DFT results

r2SCAN+rVV10 predicts that Ba₂SnSb₂ in Cmc2₁ has a mean vibrational wavenumber of the Ba sublattice of 76 1/cm, a mean vibrational wavenumber of the Sn sublattice of 102 1/cm and a mean vibrational wavenumber of the Sb sublattice of 95 1/cm. r²SCAN predicts that CuZn₂(PO₄)₂ in P1̄ (at T = 600 K) has a lattice contribution to the thermal conductivity parallel to a of 4.3 W m⁻¹ K⁻¹, a lattice thermal conductivity κ_l in the b direction of 3.5 W m⁻¹ K⁻¹ and a phonon thermal conductivity parallel to c of 2.8 W m⁻¹ K⁻¹. r2SCAN+rVV10 predicts that Ba₂YScS₅ in Cmc2₁ (at T = 300 K) has a median speed of heat-carrying phonons along the lowest-κ direction of 1.8 km s⁻¹ and a median relaxation time τ of the heat carriers in the most thermally resistive direction of 15 ps. r²SCAN gives Bi2ZnB2O7 in Pba2 a max. polar LO freq. of 1421 1/cm. r2SCAN + SOC gives p-type transport in RbNaO in P4/nmm a thermoelectric power (TEP) at 600 K with doping of 1e+18 per cubic centimetre of 862 μV K⁻¹, a thermoelectric power (TEP) at 600 K with doping of 1e+19 per cubic centimetre of 664 μV K⁻¹, a thermoelectric power (TEP) at 600 K with doping of 1e+20 per cubic centimetre of 466 μV K⁻¹ and a thermoelectric power (TEP) at 600 K with doping of 1e+21 per cubic centimetre of 276 μV K⁻¹. r²SCAN gives Zr₂NiRuSb₂ in I4̄2d a position of the strongest infrared absorption band of 216 1/cm, a band strength A of the most intense IR absorption of 761 km/mol, a total integrated IR intensity of 2559 km/mol and a max. polar LO freq. of 261 1/cm. r²SCAN predicts that Pr2Te4O11 in C2/c has a Pr root mean square displacement (1D RMSD) at 298 K of 0.082 Å, a Te root mean square displacement (1D RMSD) at 298 K of 0.088 Å and an O root mean square displacement (1D RMSD) at 298 K of 0.109 Å. r2SCAN + SOC gives p-type transport in β-bismuth triborate a (PF/τ)_max (300 K) of 8.5 ×10¹⁰ W/(m K² s), a (PF/τ)_max (600 K) of 14 ×10¹⁰ W/(m K² s) and a (PF/τ)_max (900 K) of 17 ×10¹⁰ W/(m K² s). r2SCAN + SOC predicts that CB electrons in ordered Mg₀.₂₅Hg₀.₂₅Zn₀.₅S in I4̄2m has a thermoelectric power (TEP) at 600 K with doping of 1e+18 per cubic centimetre of -387 μV K⁻¹, a thermoelectric power (TEP) at 600 K with doping of 1e+19 per cubic centimetre of -199 μV K⁻¹ and a thermoelectric power (TEP) at 600 K with doping of 1e+20 per cubic centimetre of -65 μV K⁻¹. r2SCAN+U predicts that NiPt₃O₆ in Cmmm has a ΔH_f of -0.82 eV/atom. r2SCAN+rVV10 predicts that BaZnOTe in P6₃mc has a V/N of 25.4 A^3/atom. r2SCAN+rVV10 gives lead sulfide (PbS) in Pnma a Pb root mean square displacement (1D RMSD) at 298 K of 0.131 Å and a S root mean square displacement (1D RMSD) at 298 K of 0.124 Å.